r2SCAN+rVV10 gives α-tin(II) sulfide (space group No. 62) a Bader partial charge averaged over Sn sites of 1.02 e and a Bader partial charge averaged over S sites of -1.02 e.
r2SCAN gives LaZn₁₀Al₂ (space group No. 69) a DOS(E_F) of 0.26 per eV per atom.